First-principles data

Pt hopping along O-Si⁴⁺-O at a Si(110)/SiO2 interface, model G (around 36: Si-O-Si 151° and 154°) at -0.1% strain by PET-MAD (a learned potential) -> energy change in the hop 1.21 eV, migration barrier 1.27 eV